crystal & symmetry & system & functional & T_C (HSE06, energy mapping) [K] \\
\hline
triclinic Cu3ZnFe8O16 & P1 & transition: Curie & HSE06 fit to orders, Monte Carlo & 555 \\
Cu2BeO4 & Fd-3m & transition: Curie & HSE06 fit to orders, Monte Carlo & 168 \\